Within transition-state theory on HSE06-D3(BJ)//r²SCAN+rVV10 with a ωB97M-V cluster correction, the etch step (*O)Si(OH)3 + H2O(g) → *OH + Si(OH)4(g) (H2O breaking the last Si-O back bond; once the site has reacted with 2 H2O) on amorphous SiO2 surface with 1.4 free OH/nm² (Si center with Si-O distances of 1.62, 1.63, 1.63 and 1.64 Å before reaction, 1.64 Å bond cleaved, 1.45 nm² simulation cell) (remark: r2SCAN+rVV10 missed its lab check on barriers; a higher saddle may lie on the way; one patch of a glass that a learned potential made; one site of one small amorphous model; the barrier may be largely the molecule's release from another site; the products lie above the transition state; the surface is metastable, as it has a lower form) is found to have a log base 10 of the number of barrier crossings per second per open site from the gas at 250 °C and 1 Torr of -6.1, a log base 10 of the number of barrier crossings per second per open site from the gas at 600 °C and 1 Torr of -3.0, a log base 10 of the per-second reaction rate constant of the adsorbed species at 25 °C of -20.3, a log base 10 of the per-second reaction rate constant of the adsorbed species at 250 °C of -5.8 and a log base 10 of the per-second reaction rate constant of the adsorbed species at 600 °C of 1.9.

The etch step (*Ge)3GeH + N2O(g) → (*Ge)2GeH-O-*Ge + N2(g) (N2O inserting O into the Ge-Ge back bond) on Ge(111), with one H on each top Ge atom (1.25 nm² cell) was studied in transition-state theory on r²SCAN+rVV10 (remark: this method missed its lab check on barriers; a lower path may exist), where its log base 10 of the number of barrier crossings per second per open site from the gas at 25 °C and 1 Torr equals -30.1, its log base 10 of the number of barrier crossings per second per open site from the gas at 250 °C and 1 Torr equals -15.6, its log base 10 of the number of barrier crossings per second per open site from the gas at 600 °C and 1 Torr equals -7.7 and its log base 10 of the per-second reaction rate constant of the adsorbed species at 25 °C equals -22.9.

The etch step (*Si)SiCl3 + HCl(g) → *SiH + SiCl4(g) (HCl breaking the last Si-Si back bond; once the site has reacted with 2 HCl) on Si0.5Ge0.5(100)-(2×1), with one Cl on each dimer atom (at the Si that starts bonded to Cl at 2.04, Cl at 2.04, Cl at 2.04 and Si at 2.38 Å, whose 2.38 Å bond breaks, 1.22 nm² cell) was studied in transition-state theory on HSE06-D3(BJ)//r²SCAN+rVV10 with a ωB97M-V cluster correction (remark: r2SCAN+rVV10 missed its lab check on barriers; a higher saddle may lie on the way; a lower path may exist; includes the strain of a crowded layer; one random arrangement of the alloy), where its log base 10 of the number of barrier crossings per second per open site from the gas at 25 °C and 1 Torr equals -30.8, its log base 10 of the number of barrier crossings per second per open site from the gas at 250 °C and 1 Torr equals -16.3, its log base 10 of the number of barrier crossings per second per open site from the gas at 600 °C and 1 Torr equals -8.5, its log base 10 of the per-second reaction rate constant of the adsorbed species at 25 °C equals -24.3 and its log base 10 of the per-second reaction rate constant of the adsorbed species at 250 °C equals -9.0.

Within transition-state theory on RPBE//r²SCAN+rVV10, the etch step (*Si)3SiBr + NH3(g) → (*Si)3Si(NH2) + HBr(g) (NH3 replacing Br) on Si(111) with a monolayer of Br (one on each outermost Si atom) (1.15 nm² surface cell) (remark: r2SCAN+rVV10 missed its lab check on barriers) is found to have a log base 10 of the number of barrier crossings per second per open site from the gas at 25 °C and 1 Torr of -37.1, a log base 10 of the number of barrier crossings per second per open site from the gas at 250 °C and 1 Torr of -20.6 and a log base 10 of the number of barrier crossings per second per open site from the gas at 600 °C and 1 Torr of -11.8.

Within transition-state theory on r²SCAN+rVV10, the ligand transfer F* + AlCl(CH3)2 → Cl* + AlF(CH3)2, which hands Cl to a top Si atom (originally bonded to 3 N and 1 F) on β-Si3N4(0001) surface terminated with 6.0 F and 6.0 NH per nm² (1.50 nm² surface cell) (remark: this method missed its lab check on barriers; a higher saddle may lie on the way) is found to have a log10 of the rate in s⁻¹ at which a free site reacts over the barrier with the gas at 1 Torr, 150 °C of -8.9, a log10 of the rate in s⁻¹ at which a free site reacts over the barrier with the gas at 1 Torr, 250 °C of -7.3, a log10 of the rate in s⁻¹ at which a free site reacts over the barrier with the gas at 1 Torr, 350 °C of -6.2, a log10 of the kinetic constant in s⁻¹ for the adsorbed molecule passing over the barrier at 150 °C of -6.4, a log10 of the kinetic constant in s⁻¹ for the adsorbed molecule passing over the barrier at 250 °C of -2.9 and a log10 of the kinetic constant in s⁻¹ for the adsorbed molecule passing over the barrier at 350 °C of -0.6.

The reaction PH3(g) → PH2* + H* (dissociative adsorption) at the two atoms of one dimer (bare C and bare C) on diamond(001)-2×1 with H on all other surface sites (1.01 nm² surface cell) was studied in transition-state theory on HSE06-D3(BJ)//r²SCAN+rVV10 (remark: r2SCAN+rVV10 missed its lab check on barriers; a lower path may exist), where its decadic logarithm of the rate per available site in 1/s, from the gas phase over the barrier, at 1 Torr and 700 °C equals 3.3, its decadic logarithm of the rate per available site in 1/s, from the gas phase over the barrier, at 1 Torr and 900 °C equals 3.4 and its decadic logarithm of the rate per available site in 1/s, from the gas phase over the barrier, at 1 Torr and 1100 °C equals 3.6.

Within transition-state theory on HSE06-D3(BJ)//r²SCAN+rVV10, the reaction H2(g) → H* + H* (dissociative adsorption; H goes to the N rest atom and H to the In adatom) at an adatom and the nearest rest atom (bare In and bare N) on clean InN(000-1)-(2×2) surface with In adatoms (1.30 nm² surface cell) (remark: r2SCAN+rVV10 missed its lab check on barriers) is found to have a decadic logarithm of the rate per available site in 1/s, from the gas phase over the barrier, at 1 Torr and 400 °C of 2.8, a decadic logarithm of the rate per available site in 1/s, from the gas phase over the barrier, at 1 Torr and 550 °C of 3.0 and a decadic logarithm of the rate per available site in 1/s, from the gas phase over the barrier, at 1 Torr and 700 °C of 3.1.

Within transition-state theory on r²SCAN+rVV10, the reaction SiH2(g) + CH3* → CH2(SiH3)* (insertion in a surface bond) at a surface Si atom on otherwise H-terminated 4H-SiC(11-20) (hydrogen attached to an adjacent carbon atom, in-plane cell area 1.07 nm²) (remark: not checked against measurements) is found to have a decadic logarithm of the rate of passage over the barrier (s⁻¹ per empty site) starting from gas at 1 Torr and 1100 °C of 2.2, a decadic logarithm of the rate of passage over the barrier (s⁻¹ per empty site) starting from gas at 1 Torr and 1350 °C of 2.4, a decadic logarithm of the rate of passage over the barrier (s⁻¹ per empty site) starting from gas at 1 Torr and 1600 °C of 2.6 and a base-10 log of the elementary-step rate constant, in s⁻¹, from the adsorbed initial state at 1100 °C of 10.4.